When Be2CaP2 (P-3m1) is calculated with GGA-PBEsol (remark: doubtful), the electron effective mass is 0.42 electron masses. We ran WC on PtAg2Cl6 (Fm-3m) and found that its electron effective mass is 0.47 electron masses. When rosiaite-type PbSb2O6 ((0001) biaxial strain, ε = +2%) is calculated with GGA-PBEsol, the electron effective mass is 0.43 electron masses. When HfPtSi (F-43m) (+1.2% biaxial strain in the (001) plane) is calculated with GGA-PBEsol (remark: doubtful), the electron effective mass is 1.12 electron masses. We ran r²SCAN on Al2PAs (P-4m2) (+1% biaxial strain in the (001) plane) and found that its electron effective mass is 0.29 electron masses. When zinc-blende BeSe (F-43m) is calculated with GGA-PBE, the electron effective mass is 0.35 electron masses. We ran GGA-PBE on AlGa2ScN4 (P-4m2) and found that its electron effective mass is 0.27 electron masses. When 2H-SnS2 (P-3m1) ((0001) biaxial strain, ε = -1.5%) is calculated with r2SCAN+D3(BJ), the electron effective mass is 0.42 electron masses. We ran GLLB-SC on antifluorite Na2S (Fm-3m) (at 4 GPa) and found that its electron effective mass is 0.37 electron masses. When B1 NaI (at 0.5 GPa) is calculated with GGA-PBE, the electron effective mass is 0.27 electron masses. We ran GGA-PBE on rock-salt LiCl (Fm-3m) (+3.6% biaxial strain in the (001) plane) and found that its electron effective mass is 0.47 electron masses. When NaNCO (R3m) is calculated with r²SCAN, the electron effective mass is 0.63 electron masses. When InScN2 (R-3m) (strained +3.6% in shear between [0001] and [1-100]) is calculated with GGA-PBE, the electron effective mass is 0.70 electron masses. We ran optB86b-vdW on Zn2STe (P-4m2) ((001) biaxial strain, ε = +3.6%) and found that its electron effective mass is 0.12 electron masses. We ran PBE+D3 on Cu2O (Pn-3m) ((001) biaxial strain, ε = +1%) and found that its electron effective mass is 0.95 electron masses. As measured, unstrained Cu2O (Pn-3m) has an electron mass of 1 m_e. We ran DFT-LDA on Al2PSb (P-4m2) (uniaxial [001] strain of +1.5%) and found that its electron effective mass is 0.26 electron masses. We ran DFT-LDA on K2CaF4 (I4/mmm) and found that its electron effective mass is 0.56 electron masses. We ran MS2 on AlBN2 (R3m) (+3% biaxial strain in the (0001) plane) and found that its electron effective mass is 0.40 electron masses. When wurtzite GeC (P63mc) (at 1.5 GPa) is calculated with GGA-PBEsol, the electron effective mass is 0.33 electron masses. We ran revPBE on HfSiC2 (P3m1) (+0.8% biaxial strain in the (0001) plane) and found that its electron effective mass is 0.36 electron masses. When AlBAs2 (P-4m2) is calculated with GGA-PBEsol (remark: doubtful), the electron effective mass is 0.40 electron masses. When Al3PSb2 (I-4m2) (strained +3.38% in shear between [001] and [100]) is calculated with revPBE+D3(BJ), the electron effective mass is 0.17 electron masses. We ran GGA-PBEsol on SiGe (Pmma) ((001) biaxial strain, ε = -0.5%) (remark: doubtful: the gap is so narrow that the bands may be inverted) and found that its electron effective mass is 0.30 electron masses. When rock-salt CsBr is calculated with PBE+SOC, the electron effective mass is 0.37 electron masses. We ran GGA-PBE on Au2S (Pn-3m) (at 4 GPa) and found that its electron effective mass is 0.25 electron masses. When Ba2NCl (R-3m) is calculated with r²SCAN, the electron effective mass is 0.57 electron masses. We ran MS2 on ZnMg2O3 (I4/mmm) ((001) biaxial strain, ε = +0.75%) and found that its electron effective mass is 0.29 electron masses. When GaAlN2 (R-3m) (with the lattice vectors of ScGaN2) is calculated with WC, the electron effective mass is 0.27 electron masses. When HgMgS2 (P-4m2) ((001) biaxial strain, ε = -2%) is calculated with GGA-PBE, the electron effective mass is 0.15 electron masses. When LiF ((111) biaxial strain, ε = +0.5%) is calculated with revPBE, the electron effective mass is 0.89 electron masses. We ran GGA-PBE on Al2AsSb (P-4m2) ((001) biaxial strain, ε = +0.75%) and found that its electron effective mass is 0.15 electron masses. When antifluorite Li2O ((001) biaxial strain, ε = +2%) is calculated with GGA-PBEsol, the electron effective mass is 0.52 electron masses.